Calculations on Ni2SiO4 in Pnma with r2SCAN+U yield a magnetic moment of 0.00 μ_B/atom.

Calculations on Co13Fe2 in C2/m with r2SCAN yield a magnetic moment of 2.04 μ_B/atom.

Calculations on LuRbSe2 in R-3m with r2SCAN+rVV10 yield a magnetic moment of 0.00 μ_B/atom.

With r2SCAN, we obtain for Ti7Sn3O20 in Cmmm a magnetic moment of 0.00 μ_B/atom.

Calculations on In3Pt2Tb3 in P-62m with r2SCAN (remark: 4f moments left out) yield a magnetic moment of 0.00 μ_B/atom.

Calculations on Sn3BaO4 in P-3 with r2SCAN yield a magnetic moment of 0.00 μ_B/atom.

Calculations on V7Sc8FeO32 in P1 with r2SCAN (remark: the magnetic order is undecided) yield a magnetic moment of 0.06 μ_B/atom.

With r2SCAN+rVV10, we obtain for Al4Na3KTe6 in C2/m a magnetic moment of 0.00 μ_B/atom.

With r2SCANh, we obtain for InMg7Bi16O48 in Fmmm a magnetic moment of 0.00 μ_B/atom.

With r2SCAN, we obtain for K2MgWO10P2 in P1 a magnetic moment of 0.00 μ_B/atom.

With PBEsol, we obtain for Zr3AsTe3 in P63/m a magnetic moment of 0.00 μ_B/atom.

With r2SCAN+U, we obtain for CoNi15Sr16O48 in Cm (remark: the magnetic order is undecided) a magnetic moment of 0.01 μ_B/atom.

Calculations on cobalt sulfarsenide (CoAsS) in Pmn21 with r2SCAN+rVV10 yield a magnetic moment of 0.00 μ_B/atom.

Calculations on Nb4Ge2C in Fd-3m with r2SCAN yield a magnetic moment of 0.00 μ_B/atom.

With r2SCAN, we obtain for Al16Co7Hf6 in Fm-3m a magnetic moment of 0.22 μ_B/atom.

Calculations on Tm4N3Se in R-3m with HSE06 (remark: 4f moments left out) yield a magnetic moment of 0.00 μ_B/atom.